Relaxed structures from a DFT study of N on O's site near the interface of amorphous SiO2 on amorphous InGaZnO4

They can include metastable forms and reference structures, such as a clean host or a free molecule. Learned potentials proposed many of the starting structures, and made any amorphous part.

A periodic cell (Ga40In40NO299Si70Zn40, charge -1), relaxed in HSE06:
490
Lattice="11 11 0 -11 11 0 0 0 26.3236" pbc="T T T"
Si -1.693 10.096 0.079
Si 9.309 10.083 0.083
O -3.383 9.981 0.167
O 7.62 9.98 0.16
O -1.258 11.573 0.37
O 9.751 11.558 0.379
O -4.289 12.913 0.411
O 6.714 12.913 0.401
O 1.562 7.515 0.52
O 1.551 18.51 0.534
Zn -2.154 2.159 0.597
Zn 0.444 5.825 0.583
Zn -2.157 13.176 0.6
O -6.356 14.781 0.554
O 4.643 14.783 0.554
Zn 0.441 16.814 0.591
O 2.177 2.519 0.717
Ga -4.728 11.172 0.716
Ga 6.27 11.174 0.7
O 2.173 13.525 0.722
O -8.848 10.481 0.822
O 2.156 10.478 0.811
In -5.607 5.814 0.929
In 5.396 5.815 0.926
O -1.46 6.076 0.984
O -1.462 17.064 0.997
O -4.342 7.464 1.108
O 6.672 7.454 1.106
O -1.004 9.075 1.157
O -1.01 20.057 1.165
In -2.369 7.624 1.872
Ga 0.942 8.741 1.923
In -2.367 18.602 1.907
Ga 0.915 19.725 1.942
Zn 2.994 3.894 1.986
Zn 2.989 14.898 1.998
O -1.953 3.257 2.16
O 1.059 4.753 2.174
In -9.089 12.03 2.201
In 1.916 12.029 2.202
O -1.955 14.258 2.179
O 1.046 15.759 2.197
O -4.956 10.792 2.475
O 6.035 10.784 2.452
O 4.326 5.422 2.682
O 4.315 16.426 2.682
Ga -0.316 3.638 2.849
O 2.722 8.487 2.849
Zn -6.385 9.4 2.754
Zn 4.615 9.405 2.76
O -8.293 8.479 2.856
Ga -0.313 14.63 2.868
O -0.029 7.51 3.079
O 0.754 10.275 3.116
O -0.056 18.513 3.12
O 0.733 21.261 3.139
O -5.012 13.857 3.196
O 5.97 13.855 3.168
O 0.427 2.023 3.275
O 0.415 13.01 3.275
O -7.488 10.95 3.359
O 3.51 10.96 3.361
O -7.882 13.539 3.437
O 3.099 13.55 3.447
Zn -3.144 13.532 3.479
Zn 7.851 13.569 3.482
O -2.842 8.577 3.635
O 8.157 8.562 3.662
Zn 3.665 7.013 3.763
Zn -3.576 10.331 3.846
Zn 7.426 10.324 3.798
Ga -5.441 15.529 3.813
Ga 5.552 15.521 3.805
Zn 3.647 18.003 3.772
O -3.989 5.627 3.93
Zn 0.803 5.93 3.893
O -3.979 16.63 3.941
Zn 0.782 16.933 3.931
In -5.961 12.218 4.023
In 5.041 12.221 4.028
Ga -8.764 9.874 4.166
Ga 2.233 9.88 4.173
O -2.448 11.876 4.236
O 8.548 11.873 4.178
O -5.874 8.227 4.286
O 5.142 8.222 4.28
O -0.644 4.573 4.463
O -0.638 15.539 4.506
In -0.377 0.657 4.639
In -0.363 11.651 4.65
Zn -4.16 7.415 4.844
In -1.053 8.187 4.769
In -1.06 19.23 4.818
O 2.417 6.152 4.931
Zn 6.843 7.416 4.894
O 2.409 17.137 4.951
O 6.185 10.886 5.226
Ga -8.447 13.21 5.175
Ga 2.572 13.204 5.192
O -4.823 10.903 5.264
In -2.592 4.976 5.419
O -9.284 11.57 5.389
O 1.723 11.572 5.406
In -2.578 15.964 5.398
O 7.335 14.18 5.527
O -6.234 15.588 5.473
O 4.759 15.578 5.464
O -3.694 14.193 5.593
O -8.435 9.036 5.725
O 2.621 9.034 5.715
O -0.503 9.877 5.699
O -2.421 6.999 5.813
O -2.398 17.968 5.837
O -0.673 20.948 5.783
O -6.755 12.876 5.901
O 4.249 12.855 5.91
Zn -5.912 9.334 5.99
Zn 5.082 9.339 5.983
O 0.192 7.066 6.106
O 0.18 18.073 6.121
O 1.877 3.583 6.229
O -0.884 1.928 6.262
Zn -0.112 3.716 6.288
Ga 3.145 4.996 6.283
In 7.918 12.229 6.289
O -0.888 12.898 6.301
O 1.873 14.561 6.271
Ga 3.151 15.985 6.304
In -3.059 12.28 6.358
Zn -0.116 14.689 6.35
Ga 1.892 7.557 6.534
Ga 1.878 18.551 6.563
Ga -5.343 14.558 6.77
Ga 5.665 14.554 6.752
O -4.755 7.976 6.975
O 6.246 7.972 6.973
O -1.482 4.839 7.26
In -9.018 10.511 7.264
In 2.064 10.518 7.275
O -1.531 15.823 7.306
O 2.974 6.386 7.45
Ga -0.962 6.657 7.521
O -6.757 10.165 7.548
O -2.821 10.555 7.476
O 2.974 17.386 7.46
Ga -1.013 17.699 7.523
O -4.36 4.949 7.638
Zn -0.939 9.87 7.59
O 4.264 10.166 7.552
Ga -6.487 11.984 7.644
O -4.863 12.86 7.596
O 6.165 12.936 7.568
Zn 9.846 10.058 7.701
Ga 4.596 11.985 7.72
O -4.382 15.93 7.695
N 7.954 10.768 7.827
Ga -3.45 8.876 7.887
Ga 7.47 8.951 7.949
O -6.983 14.916 7.919
O 3.994 14.925 7.906
O 1.61 8.652 8.2
O -8.242 12.286 8.18
O 2.81 12.272 8.23
O 1.635 19.645 8.227
Zn -0.572 1.74 8.281
O -1.757 8.166 8.251
Zn -0.616 12.681 8.332
O -1.811 19.202 8.251
Zn -5.246 6.633 8.419
Zn 5.75 6.662 8.425
O -10.671 11.034 8.443
O 0.347 11.015 8.434
O -2.497 13.238 8.443
Ga 2.439 3.045 8.497
O 8.594 13.313 8.504
Ga 2.418 14.029 8.462
Ga -3.015 15.035 8.611
O 0.62 3.306 8.749
Ga -3.095 4.014 8.67
O 0.583 14.285 8.742
O 0.373 6.212 8.813
O 0.349 17.22 8.801
Ga 7.183 12.055 9.146
In 2.3 6.979 9.412
Ga -4.174 12.474 9.391
In 2.322 17.961 9.421
O -6.621 7.63 9.502
O 4.354 7.624 9.512
Ga -0.217 4.705 9.642
O -4.141 9.124 9.593
O 5.186 11.642 9.62
Ga -0.207 15.716 9.646
O 6.827 8.899 9.707
In -6.241 9.614 9.688
In 4.786 9.599 9.737
O -5.95 11.706 9.653
Zn 4.861 15.004 9.844
O -2.04 4.943 9.896
O -4.352 14.289 9.933
O 6.633 14.294 9.9
Zn -6.138 15.114 9.868
O -2.042 15.892 9.945
Zn 0.938 9.642 9.98
Zn 0.94 20.611 9.962
O -7.838 14.018 10.284
O 3.143 14.005 10.266
O -4.663 6.167 10.443
O -4.745 17.04 10.461
O 3.457 5.564 10.597
O 3.517 16.546 10.575
O -8.112 10.108 10.741
O 2.887 10.121 10.746
O -0.685 10.338 10.835
O -3.322 11.71 10.833
O -0.665 21.265 10.84
In 8.403 9.508 10.908
In -2.641 9.672 10.894
O 7.748 11.593 10.868
In -7.847 12.107 10.998
In 3.189 12.109 10.993
O 1.402 8.005 11.117
O 1.421 18.975 11.113
Ga -3.037 5.829 11.226
Ga -3.078 16.82 11.229
O 0.506 4.953 11.332
Ga -6.193 6.71 11.325
Ga 4.762 6.717 11.334
O 0.551 15.963 11.32
O -1.258 2.473 11.407
O -1.219 13.488 11.442
Zn 2.337 4.267 11.533
Zn 2.392 15.278 11.53
In 7.676 13.6 11.629
O -1.997 7.268 11.689
O -2.03 18.263 11.673
Ga -0.436 0.861 11.782
Ga -0.396 11.878 11.841
In -3.248 13.644 11.806
O 1.273 1.546 11.956
O 1.302 12.564 11.979
O -6.239 8.456 12.079
O 4.745 8.455 12.087
O 5.713 13.479 12.339
In 0.148 6.886 12.355
O -5.261 13.491 12.362
In 0.172 17.884 12.364
O -3.341 4.566 12.534
Zn -0.543 3.824 12.592
Zn -0.413 14.818 12.607
O -3.378 15.616 12.591
In -8.283 8.896 12.728
In 2.705 8.902 12.743
O 7.582 9.426 12.826
O -3.418 9.471 12.806
O 4.576 5.683 13.089
O -7.387 12.14 13.066
O 3.621 12.113 13.071
O 4.613 16.668 13.076
O 2.202 6.839 13.397
O -1.051 11.023 13.408
O 9.957 11.023 13.377
O 2.233 17.828 13.389
O 2.464 4.151 13.466
Zn -2.469 7.896 13.541
Ga -5.232 9.179 13.528
Ga 5.772 9.172 13.537
Si -5.875 12.529 13.544
Si 5.136 12.515 13.536
O 2.485 15.148 13.461
O 5.939 11.104 13.629
Zn 7.925 11.216 13.569
Zn -2.475 18.871 13.575
O -0.758 5.484 13.657
O -0.576 8.368 13.71
O -5.067 11.118 13.656
Zn -3.082 11.191 13.716
O -0.741 16.479 13.651
O -0.581 19.36 13.688
O -9.611 10.098 13.764
O 1.386 10.119 13.774
Si 3.125 5.598 13.902
In -5.025 15.207 13.897
In 6.049 15.169 13.873
Si 3.166 16.592 13.894
In 1.878 2.043 13.965
In 1.929 13.039 13.987
O -2.75 13.075 14.004
O 8.217 13.076 13.984
O -0.153 2.679 14.123
O -0.117 13.671 14.145
Si -0.153 20.859 14.127
Si -0.149 9.86 14.152
O 6.66 7.743 14.441
O -4.304 7.775 14.428
O -6.896 9.207 14.524
O 4.1 9.208 14.529
O -5.853 13.522 14.789
O 5.161 13.515 14.775
Si -1.546 2.514 14.947
Si -1.51 13.523 14.968
Si -1.235 5.417 15.195
Si -1.224 16.426 15.19
O -2.323 6.617 15.437
O -2.328 17.616 15.415
O -1.916 3.993 15.524
O -4.628 5.297 15.493
O 3.424 5.63 15.493
O -1.889 14.999 15.532
O -4.622 16.278 15.535
O 3.441 16.628 15.487
Si -3.969 6.714 15.624
Si -3.977 17.703 15.641
O -0.634 10.008 15.709
O -0.649 21.002 15.681
O -8.876 12.973 15.936
O 2.129 12.977 15.96
O 0.045 5.639 16.14
Si -6.921 9.681 16.084
Si 4.084 9.686 16.088
O 0.048 16.662 16.139
O -1.276 1.52 16.191
O -1.259 12.528 16.211
O -5.607 10.597 16.29
O 5.391 10.612 16.283
O -8.237 10.49 16.522
O 2.766 10.489 16.533
O 7.904 10.744 16.531
O -3.094 10.765 16.497
Si 9.508 10.987 16.64
Si -1.487 10.994 16.656
Si 3.6 5.115 17.019
Si 3.609 16.11 17.012
O -4.323 7.363 17.058
O 6.69 7.354 17.079
O -6.743 8.447 17.096
O 4.276 8.455 17.101
Si -8.514 11.986 17.12
Si 2.489 11.981 17.139
O -6.596 14.739 17.076
O 4.406 14.731 17.071
Si -4.481 11.187 17.257
Si 6.518 11.186 17.262
O -4.675 12.784 17.416
O 6.325 12.784 17.424
O 2.105 4.951 17.642
Si 0.584 5.491 17.637
O 2.11 15.953 17.631
Si 0.592 16.499 17.634
Si -5.715 7.483 17.874
Si 5.292 7.483 17.885
Si -6.033 13.521 17.939
Si 4.969 13.519 17.946
O 4.46 6.11 17.971
O -7.202 12.41 17.989
O 3.796 12.411 18.012
O 4.467 17.103 17.968
O -1.054 10.748 18.182
O 9.971 10.742 18.16
O -9.706 11.937 18.211
O 1.287 11.918 18.218
O 0.549 6.982 18.277
O 0.556 17.986 18.28
O -0.393 4.527 18.499
O -0.386 15.53 18.494
O -4.535 10.534 18.737
O 6.439 10.536 18.743
Si -0.052 0.695 19.029
Si -0.059 11.695 19.043
O -0.901 2.049 19.281
O -5.249 8.071 19.321
O 5.751 8.068 19.334
O -0.897 13.055 19.285
O -5.662 14.075 19.423
O 5.341 14.085 19.425
O 2.58 8.098 19.595
O 2.585 19.105 19.594
Si 1.137 7.372 19.713
Si 1.144 18.377 19.716
Si -0.649 3.556 19.761
Si -0.646 14.564 19.76
Si -5.137 9.596 19.894
Si 5.856 9.596 19.904
O -6.666 9.948 20.316
O 4.327 9.94 20.331
O -10.702 11.02 20.445
O 3.116 4.003 20.462
O 0.152 8.388 20.492
O 0.292 11.02 20.458
O 3.116 14.999 20.47
O 0.159 19.389 20.498
O 1.331 6.021 20.563
O 1.342 17.025 20.562
O 0.652 3.511 20.706
O -1.891 4.079 20.681
O 0.651 14.518 20.708
Si -6.303 14.832 20.675
Si 4.698 14.837 20.679
O -1.89 15.085 20.678
O 5.267 5.339 20.87
Si -7.677 8.816 20.852
Si 3.317 8.804 20.857
O 5.261 16.346 20.874
Si 1.767 4.577 21.105
Si 1.769 15.58 21.109
O -4.29 9.774 21.248
Si 0.605 9.709 21.326
O 6.712 9.781 21.251
Si 0.61 20.716 21.323
O -6.956 7.65 21.728
O 4.037 7.635 21.729
O -8.822 9.567 21.707
O 2.171 9.554 21.712
O -6.037 13.99 22.026
O 4.968 13.992 22.027
Si -5.993 6.401 22.068
Si 5.011 6.393 22.065
Si -2.182 3.956 22.266
Si -2.183 14.961 22.263
O -4.533 6.958 22.423
O 6.469 6.958 22.415
O -3.462 14.025 22.528
O 7.542 14.018 22.533
O 1.911 4.748 22.697
O -0.177 9.805 22.713
O 1.904 15.753 22.701
O -0.175 20.814 22.709
O -2.109 8.034 22.826
Si -4.247 10.36 22.772
Si 6.756 10.36 22.777
O -2.106 19.039 22.823
O -4.922 11.825 22.883
O 6.077 11.824 22.895
O -0.85 3.429 23.008
O -2.471 5.409 22.972
Si -4.889 13.422 22.999
Si 6.112 13.422 23.004
O -0.855 14.431 23.009
O -2.467 16.415 22.964
O -2.665 10.6 23.07
O 8.337 10.603 23.08
Si -3.149 6.872 23.204
Si -3.147 17.877 23.198
O 4.368 5.564 23.327
O 4.358 16.576 23.329
Si -1.575 9.465 23.395
Si 9.43 9.468 23.397
O 6.111 9.347 23.83
O -4.895 9.355 23.831
Si 2.917 5.077 23.898
Si 2.91 16.084 23.903
O -5.216 13.889 24.518
O 5.781 13.899 24.517
Si -0.441 3.468 24.577
Si -0.445 14.473 24.579
O 2.375 6.364 24.734
O 2.365 17.368 24.742
O 0.729 2.387 24.831
O 2.963 3.712 24.78
O -3.414 6.911 24.811
O 0.724 13.393 24.836
O 2.958 14.719 24.784
O -3.412 17.912 24.805
O -1.327 9.412 24.979
O -1.317 20.406 24.981
O -8.178 9.107 25.086
O 2.829 9.107 25.071
O -8.028 11.942 25.098
O 2.967 11.948 25.096
O -0.116 4.961 25.163
O -0.12 15.966 25.165
O -1.868 3.201 25.332
O -1.873 14.21 25.334
Si 2.242 2.387 25.426
Si 2.238 13.392 25.43
In -4.807 8.457 25.627
In 6.201 8.456 25.629
In -2.303 5.282 25.654
Si 2.76 7.603 25.711
In -2.305 16.292 25.656
Si 2.75 18.602 25.724
Si -7.839 10.506 25.884
Si 3.163 10.507 25.871
Si -5.054 14.229 26.09
Si 5.946 14.232 26.09
O -6.698 7.304 26.198
O 4.312 7.305 26.189
O -4.13 4.57 26.316
O -6.233 10.337 26.32
O 4.77 10.342 26.295
O -4.13 15.567 26.313
